VRuAs (space group F-43m); r²SCAN; wavenumber of the highest-lying longitudinal polar phonon: 337 cm⁻¹
BaCu(SeO₄)₂ (space group P-1); r²SCAN and HSE06; wavenumber of the highest-lying longitudinal polar phonon: 928 cm⁻¹